| Crystal | Space group | Case | Functional | Result |
|---|---|---|---|---|
| Mo2SeS3 | - | ultrathin sheet | PBEsol | ionization potential 5.77 eV |
| Pb2TiHfO6 | P4/mmm | at 2 GPa | PET-MAD-S 1.6 (machine-learned potential) | volume 13.0 Å³ per atom |
| hafnium zirconium copper silicide (HfZrCu2Si4) | P4mm, no. 99 | - | PET-OMat-S (machine-learned potential) | energy of formation -0.49 eV per atom |
| hafnium rhodium germanide (HfRhGe) | P-62m, no. 189 | pressure: 8 GPa | SCAN | density of states within about 0.2 eV of the Fermi level 0.563 states/eV per atom |
| Gd-Hg-Pb compound GdHgPb | P63/mmc, no. 194 | - | PET-OMat-S (machine-learned potential) | bulk modulus 48 GPa |
| barium strontium hafnium oxide (BaSrHf2O6) | Cmmm, no. 65 | +0.75% uniaxial strain parallel to [100] | PBEsol | calculated band gap 3.62 eV |
| In3Al3N4As2 | P3m1, no. 156 | biaxially strained by -1.5% in the (0001) plane | PBEsol | density of states within about 0.4 eV of the Fermi level 0.082 states/eV per atom; energy relative to the unstrained cell 4.618 meV/atom; mean in-plane stress, positive in tension -2.982 GPa |
| Eu-Ag-Ga compound EuAg2Ga | Pnma, no. 62 | - | PBE+U | largest spin moment on one atom 6.750 μB |